| compound | symmetry | theory | result |
|---|---|---|---|
| RhPt₂Ge | P4/mmm | r²SCAN | EFG tensor eigenvalue Vzz for Pt -19.7 ×10²¹ V/m²; platinum electric field gradient (EFG) asymmetry parameter 0.06 |
| NaMgHgF5 | C2/c | r²SCAN | EFG tensor eigenvalue Vzz for Hg 41.7 ×10²¹ V/m²; mercury electric field gradient (EFG) asymmetry parameter 0.02; abs(CQ) for Hg 390 MHz; highest ν_NQR(Hg) 195 MHz |
| GaPt₄Sb | P4/mmm | r²SCAN | EFG tensor eigenvalue Vzz for Pt 17.7 ×10²¹ V/m²; platinum electric field gradient (EFG) asymmetry parameter 0.42 |
| AuHf₂B₂ | Cmmm | r²SCAN | EFG tensor eigenvalue Vzz for Hf 5.67 ×10²¹ V/m²; hafnium electric field gradient (EFG) asymmetry parameter 0.83; abs(CQ) for Hf 462 MHz; EFG tensor eigenvalue Vzz for Au -5.57 ×10²¹ V/m²; gold electric field gradient (EFG) asymmetry parameter 0.02 |